With r2SCAN, we obtain for Ruddlesden–Popper Sr3Ti2O7 an E_form of -3.40 eV/atom. Calculations on oldhamite (CaS) with vdW-DF3-opt2 yield an E_form of -2.32 eV/atom. Experimentally, it has a formation enthalpy of -482 kJ/mol (cubic). Calculations on Mn2SiO4 (space group No. 62) with vdW-DF2 yield an E_form of -2.21 eV/atom. As measured, Mn2SiO4 (Pnma) has a formation enthalpy of -1730.5 kJ/mol (298 K). Calculations on cubic vacancy-ordered double perovskite Rb2TeI6 with HSEsol yield an E_form of -0.83 eV/atom.